First-principles data

Calculations on As on Si's site next to B on Si's site in alpha-quartz SiO2 (P3221) (charge -1, spin 1/2, about C1 symmetry, nucleus: O with 1 Si at 1.61 Å and 1 As at 1.76 Å, 1.76 Å from the atom with the most spin) with r2SCAN on HSE06 geometries (remark: this charge is never the stable one) yield a CQ(¹⁷O) of -7.56 MHz and an atomic spin population (Voronoi partitioning) of 0.025 electrons.